1. otherwise hydrogen-covered silicon (110) face, band of the antisymmetric deformation of SiH3 bonded to Ge (2 modes per cell) at the reacting site before the step SiH3* → SiH* + H2(g) (at two bonded surface atoms (Ge-SiH3 and Ge-H)), A_cell = 1.3 nm²: r2SCAN+rVV10 harmonic band position averaged over modes with intensities as weights 939 1/cm, harmonic wavenumber ν̃ of the deuterated analogue (D instead of H) 673 1/cm
2. α-cristobalite SiO2(101) with 4.9 single silanols per nm², band of the twist of SiH2 bonded to two O (one mode per cell) at the reacting site after the step O-SiH2I* + H2O → O-SiH2(OH)* + HI (earlier: SiH2I2 binds at O-H and loses I as HI), 1.6 nm² cell: DFT (PBEsol) (remark: such values missed their lab check in r2SCAN+rVV10; the product may have lower forms) wave number (harmonic) 744 1/cm